GeS (Imma), at 6 GPa
functional: r2SCAN+D3(BJ)
longest Ge–X distance (X = first-shell neighbor): 2.385 Å
relative volume change: -14.59 %

Y$_2$Ni$_2$CGe$_2$ (C2/m), at 12 GPa
functional: r2SCAN
longest Ge–X distance (X = first-shell neighbor): 2.370 Å
relative volume change: -8.173 %

ordered Sn$_{0.4}$Ge$_{0.6}$Se$_{0.4}$Te$_{0.6}$ (Imm2), +3% uniaxial strain along [001]
functional: r2SCAN
remark: doubtful
longest Ge–X distance (X = first-shell neighbor): 3.693 Å

Ag2GeS3 (Cmc21)
functional: HSE06
longest Ge–X distance (X = first-shell neighbor): 2.343 Å

Ge$_3$Si$_2$C (Cm), at 3 GPa
functional: r2SCAN
longest Ge–X distance (X = first-shell neighbor): 2.419 Å
relative volume change: -2.689 %

VTiTaGe3 (Imm2), at 5 GPa
functional: r2SCAN
longest Ge–X distance (X = first-shell neighbor): 2.599 Å
relative volume change: -3.354 %

Pb$_2$SiGe$_2$ (Cm), +1% uniaxial strain along [100]
functional: r2SCAN
longest Ge–X distance (X = first-shell neighbor): 2.801 Å
mean transverse strain ε$_{trans}$: -0.245 %

ordered Sn$_{1.5}$Ge$_{1.5}$Cl$_8$ (P1), +4.5% uniaxial strain along [100]
functional: r2SCAN+rVV10
longest Ge–X distance (X = first-shell neighbor): 2.505 Å
mean transverse strain ε$_{trans}$: -0.729 %

TaVGe (tantalum vanadium germanide) (Imma), -2.4% uniaxial strain along [100]
functional: r2SCAN
longest Ge–X distance (X = first-shell neighbor): 2.955 Å
mean transverse strain ε$_{trans}$: 0.693 %

PdGeSe4 (P2/m), +2% biaxial strain in the (100) plane
functional: r2SCAN+D3(BJ)
longest Ge–X distance (X = first-shell neighbor): 2.578 Å
relative change in the (100) interplanar spacing: -2.506 %

PdGe$_2$ (palladium germanide) (Cmce), +4.5% uniaxial strain along [001]
functional: r2SCAN
longest Ge–X distance (X = first-shell neighbor): 2.701 Å
mean transverse strain ε$_{trans}$: -1.432 %

GeSiC (Ima2)
functional: r2SCAN
longest Ge–X distance (X = first-shell neighbor): 2.164 Å

FeCo$_3$Ge (iron cobalt germanide) (Cmcm), at 2 GPa
functional: r2SCAN
longest Ge–X distance (X = first-shell neighbor): 2.459 Å
relative volume change: -1.016 %

SnGe$_2$SeTe$_2$ (Cm), +0.75% uniaxial strain along [010]
functional: r2SCAN
remark: doubtful
longest Ge–X distance (X = first-shell neighbor): 3.559 Å

Sn2Si4C5Ge (Pmm2), at 10 GPa
functional: r2SCAN
longest Ge–X distance (X = first-shell neighbor): 2.413 Å
relative volume change: -5.935 %

ordered Sn$_{0.5}$Ge$_{0.5}$SSe (Cm), +2% biaxial strain in the (100) plane
functional: HSE06+D3
longest Ge–X distance (X = first-shell neighbor): 2.567 Å
relative change in the (100) interplanar spacing: -1.422 %